Calculated properties

At the PET-OMat-S (machine-learned potential) level, Ni6Cu5Al (Immm) (-1% uniaxial strain along [010]) shows a strain energy of 0.225 meV per atom and a uniaxial tensile stress (negative in compression) of -0.597 GPa.